Calculated properties

compound  symmetry  case  functional  intraband plasma frequency [eV]
triclinic Fe13Ge2  P-1  -  r2SCAN, from the optical spectrum  4.16
tetragonal La2BaO2  I4/mmm  wavelength: 555, thickness: 200  PBEsol, from the optical spectrum  2.13
hexagonal ZrSc  P-6m2  -  r2SCAN, from the optical spectrum  3.35
orthorhombic Ag2PdS  Cmcm  -  r2SCAN, from the optical spectrum  2.25
hexagonal PtPd2LiB  P-62m  -  r2SCAN, from the optical spectrum  5.13
monoclinic SnRh2La2  C2/c  -  r2SCAN, from the optical spectrum  2.53
monoclinic Hf4BN2  C2/m  -  r2SCAN, from the optical spectrum  3.44
Ta4Fe4Si7  I4/mmm  -  r2SCAN, from the optical spectrum  2.29
monoclinic Hg2Sr5  C2/c  wavelength: 555, thickness: 200  PBEsol, from the optical spectrum  1.73
C36 Laves phase Ni2Mg  -  wavelength: 1000, thickness: 10  r2SCAN+rVV10, from the optical spectrum  3.48
ErNiSn  Pnma  -  r2SCAN, from the optical spectrum  3.66
orthorhombic Au3Sr2As  Imm2  -  r2SCAN+rVV10, from the optical spectrum  3.65